First-principles data

## Sr$_2$VPtO$_6$ (space group Fm$\bar{3}$m)
EV93 results
reflectivity R(λ = 589 nm): 43.90 %
optical constant n at 589 nm: 2.618
589 nm extinction coefficient: 2.362
optical constant n at 193 nm: 1.591
193 nm extinction coefficient: 0.887

## ordered SnSSe$_{0.5}$Te$_{0.5}$ (space group P2$_1$/m)
PBEsol results
reflectivity R(λ = 589 nm): 35.92 %
optical constant n at 589 nm: 3.335
589 nm extinction coefficient: 1.423
optical constant n at 193 nm: 1.327
193 nm extinction coefficient: 2.314

## Zr$_2$TiPd$_2$Ni$_2$As$_4$ (space group Pm), +3% equibiaxial strain in (001)
PBEsol results
reflectivity R(λ = 589 nm): 51.17 %
optical constant n at 589 nm: 3.610
589 nm extinction coefficient: 2.885
optical constant n at 193 nm: 1.790
193 nm extinction coefficient: 2.150

## Y3O4At (space group P4/mmm)
HSE06+BSE results
reflectivity R(λ = 589 nm): 16.09 %
optical constant n at 589 nm: 2.339

## LaY$_2$RhPd$_2$Al$_3$ (space group Amm2)
r2SCAN results
reflectivity R(λ = 589 nm): 51.00 %
optical constant n at 589 nm: 2.637
589 nm extinction coefficient: 2.881
optical constant n at 193 nm: 1.123
193 nm extinction coefficient: 1.907

## CaSc$_2$CSn (space group P4/mmm)
PBEsol results
reflectivity R(λ = 589 nm): 46.11 %
optical constant n at 589 nm: 3.665
589 nm extinction coefficient: 2.333
optical constant n at 193 nm: 1.200
193 nm extinction coefficient: 1.631

## GaAlNSb (space group Pmn2$_1$)
r²SCAN+D3(BJ) results
remark: doubtful: the cell's symmetry or starting geometry may have kept it from a lower structure
reflectivity R(λ = 589 nm): 50.51 %
optical constant n at 589 nm: 1.716
589 nm extinction coefficient: 2.548
optical constant n at 193 nm: 1.388
193 nm extinction coefficient: 1.913

## Nb3CrC2N2 (space group P3m1), on the lattice of Nb3MoC2N2
r2SCAN results
reflectivity R(λ = 589 nm): 46.08 %
optical constant n at 589 nm: 3.570
589 nm extinction coefficient: 2.366
optical constant n at 193 nm: 1.962
193 nm extinction coefficient: 2.358

## Nb$_5$Mn$_4$Co (space group P4/mmm)
r2SCAN results
reflectivity R(λ = 589 nm): 61.18 %
optical constant n at 589 nm: 5.217
589 nm extinction coefficient: 3.886
optical constant n at 193 nm: 0.816
193 nm extinction coefficient: 2.857

## MgIn2Se4 (space group I422), at 4 GPa
PBEsol results
reflectivity R(λ = 589 nm): 39.88 %
589 nm extinction coefficient: 0.796
optical constant n at 193 nm: 1.659
193 nm extinction coefficient: 2.307

## CsAlSe$_2$ (space group Immm), P = 8 GPa
HSE06+BSE results
reflectivity R(λ = 589 nm): 17.03 %
optical constant n at 589 nm: 2.405

## Mg$_6$Rh$_2$Pt (space group P$\bar{3}$m1), +2% equibiaxial strain in (0001)
r2SCAN results
reflectivity R(λ = 589 nm): 53.77 %
optical constant n at 589 nm: 2.256
589 nm extinction coefficient: 2.986
193 nm extinction coefficient: 1.585

## Ti4NbGa3 (space group I4/mmm)
LDA results
reflectivity R(λ = 589 nm): 56.77 %
optical constant n at 589 nm: 3.861
589 nm extinction coefficient: 3.478
optical constant n at 193 nm: 1.272
193 nm extinction coefficient: 2.413

## CaMgCu$_2$As$_2$ (space group P$\bar{3}$m1)
PBEsol results
reflectivity R(λ = 589 nm): 50.74 %
optical constant n at 589 nm: 4.585
589 nm extinction coefficient: 2.458
optical constant n at 193 nm: 1.455
193 nm extinction coefficient: 2.194

## Nb$_2$RuCo$_3$ (space group R$\bar{3}$m)
WC results
reflectivity R(λ = 589 nm): 65.51 %
optical constant n at 589 nm: 2.943
589 nm extinction coefficient: 4.312
optical constant n at 193 nm: 0.960
193 nm extinction coefficient: 2.651

## Li$_8$Ag (space group I4/mmm)
r²SCAN-L results
reflectivity R(λ = 589 nm): 92.66 %
optical constant n at 589 nm: 0.209
589 nm extinction coefficient: 3.152
optical constant n at 193 nm: 0.540
193 nm extinction coefficient: 0.913

## LiRuS$_3$ (space group R$\bar{3}$)
rMGGAC results
reflectivity R(λ = 589 nm): 39.73 %
optical constant n at 589 nm: 1.466
589 nm extinction coefficient: 1.910
optical constant n at 193 nm: 1.339
193 nm extinction coefficient: 1.010

## SrRhHgGa$_2$ (space group P4/mmm)
LDA results
reflectivity R(λ = 589 nm): 47.67 %
optical constant n at 589 nm: 3.175
optical constant n at 193 nm: 0.975
193 nm extinction coefficient: 1.817

## Ta2MoS4Se2 (space group P-6m2), +1.5% biaxial strain in the (0001) plane
rev-vdW-DF2 results
reflectivity R(λ = 589 nm): 35.12 %
optical constant n at 589 nm: 3.804
589 nm extinction coefficient: 0.613
optical constant n at 193 nm: 2.066
193 nm extinction coefficient: 1.985

## In$_5$H$_9$ (space group I4mm)
rev-vdW-DF2 results
reflectivity R(λ = 589 nm): 41.02 %
optical constant n at 589 nm: 1.933
589 nm extinction coefficient: 2.123
optical constant n at 193 nm: 0.777
193 nm extinction coefficient: 1.550

## LaInO3 (space group Pm-3m)
HSE06+BSE results
reflectivity R(λ = 589 nm): 14.62 %
optical constant n at 589 nm: 2.238

## Be6CdHgSe8 (space group F-43m)
HSE06+BSE results
reflectivity R(λ = 589 nm): 21.91 %
optical constant n at 589 nm: 2.760

## Ta5Nb3Mn4In4 (space group I4mm), at 5 GPa
r2SCAN results
reflectivity R(λ = 589 nm): 58.44 %
optical constant n at 589 nm: 4.469
589 nm extinction coefficient: 3.619
optical constant n at 193 nm: 1.377
193 nm extinction coefficient: 2.742

## Ru$_2$As$_3$N (space group Pm)
PBEsol results
reflectivity R(λ = 589 nm): 50.02 %
optical constant n at 589 nm: 4.874
589 nm extinction coefficient: 2.122
optical constant n at 193 nm: 1.488
193 nm extinction coefficient: 2.821

## Co3Sn2Sb (space group P4/mmm)
r2SCAN results
reflectivity R(λ = 589 nm): 59.10 %
589 nm extinction coefficient: 3.692
optical constant n at 193 nm: 1.186
193 nm extinction coefficient: 2.802

## zeta′-Au$_5$Sn
r2SCAN results
reflectivity R(λ = 589 nm): 71.97 %
optical constant n at 589 nm: 1.708
589 nm extinction coefficient: 4.128
193 nm extinction coefficient: 1.685

## D022 NbAl3 (space group I4/mmm)
LDA results
reflectivity R(λ = 589 nm): 52.87 %
optical constant n at 589 nm: 4.674
589 nm extinction coefficient: 2.734
optical constant n at 193 nm: 1.216
193 nm extinction coefficient: 3.278

## BTe (space group P$\bar{3}$m1), same cell size and shape as BSe
r²SCAN+D3(BJ) results
reflectivity R(λ = 589 nm): 30.10 %
optical constant n at 589 nm: 3.431
589 nm extinction coefficient: 0.003
optical constant n at 193 nm: 2.127
193 nm extinction coefficient: 2.896

## HfCuSi (space group Pnma)
PBEsol results
reflectivity R(λ = 589 nm): 50.11 %
optical constant n at 589 nm: 3.641
589 nm extinction coefficient: 2.767
optical constant n at 193 nm: 1.840
193 nm extinction coefficient: 2.494

## kesterite-type Cu$_2$HgSnS$_4$
r2SCAN results
reflectivity R(λ = 589 nm): 27.09 %
optical constant n at 589 nm: 2.852
589 nm extinction coefficient: 0.899
optical constant n at 193 nm: 2.178
193 nm extinction coefficient: 1.527

## TiW$_2$S$_2$Se$_4$ (space group P3m1)
MS2 results
reflectivity R(λ = 589 nm): 35.34 %
optical constant n at 589 nm: 3.816
589 nm extinction coefficient: 0.642
optical constant n at 193 nm: 1.651
193 nm extinction coefficient: 2.185

## TiWNi$_2$Si$_2$ (space group P2$_1$/m)
r2SCAN results
reflectivity R(λ = 589 nm): 52.33 %
optical constant n at 589 nm: 3.582
589 nm extinction coefficient: 3.010
optical constant n at 193 nm: 1.897
193 nm extinction coefficient: 2.021